DFT results

rock-salt VC (space group Fm-3m), (001) surface, 16.6 Å film by PBE => mean distance to the nearest neighbour 2.032 Å, distance between the film's outermost nuclei 14.64 Å, shortest distance between two atoms 1.929 Å
Ca2Ti2MnO8 (space group C2/m), (110) surface, 10.4 Å film by optB88-vdW => largest spin moment on one atom 2.660 μB